O vacancy with added H near the amorphous Al$_{2}$O$_{3}$/amorphous In$_{3}$GaZn$_{2}$O$_{8}$ interface, in the amorphous In$_{3}$GaZn$_{2}$O$_{8}$, 1.3 Å away from interface 1 by r2SCAN meta-GGA (remark: one site in one model; a nearby site is lower; a lower state of another sort isn't counted; a lower structure may be missing; the passivant doesn't stay bonded at the defect; includes a wider rearrangement of the stack; not checked against measurements) => binding energy (positive if bound) relative to interstitial H 5.3 Å into the amorphous In$_{3}$GaZn$_{2}$O$_{8}$, Fermi level at the VBM of amorphous In$_{3}$GaZn$_{2}$O$_{8}$ -0.07 eV, binding energy (positive if bound) relative to interstitial H 5.3 Å into the amorphous In$_{3}$GaZn$_{2}$O$_{8}$, Fermi level at mid-gap of amorphous In$_{3}$GaZn$_{2}$O$_{8}$ -0.07 eV, binding energy versus interstitial H 5.3 Å into amorphous In$_{3}$GaZn$_{2}$O$_{8}$, positive if bound, n-type limit with E$_{F}$ at the a-In$_{3}$GaZn$_{2}$O$_{8}$ CBM -0.07 eV